Mg5ZnO6 [P-4m2] was studied in PET-OMAD-S (machine-learned potential), where its atomic volume equals 14.6 Å³/atom.

FePTe [P21/c] was studied in r2SCAN meta-GGA (remark: without LO-TO splitting), where its highest Γ-point phonon frequency equals 424 cm^-1.